Simulation summary

crystal & system & functional & remark & quadrupole coupling C_Q of ¹⁷O [MHz] \\
\hline
melt-quenched amorphous InGaZnO4 (quench rate 3 K/ps) & O atom (bonded to 2 In and 2 Ga; 3.28 Å from the defect) at an O vacancy (charge 0; the missing O was bonded to 1 In, 1 Ga and 1 Zn; nearest metals Ga at 1.5 Å, Zn at 1.8 Å, In at 1.8 Å, In at 3.4 Å and Zn at 3.4 Å) & LAK on r2SCAN geometries & such values missed their lab check; a learned potential made the glass; the sign means little, as η is near 1 & -3.69 \\